Simulation summary

- Sm2ThS5 (space group Pnma): r2SCAN one-dimensional r.m.s. amplitude of vibration of samarium atoms at 0 K 0.036 Å, one-dimensional r.m.s. amplitude of vibration of thorium atoms at 0 K 0.030 Å, one-dimensional r.m.s. amplitude of vibration of sulfur atoms at 0 K 0.051 Å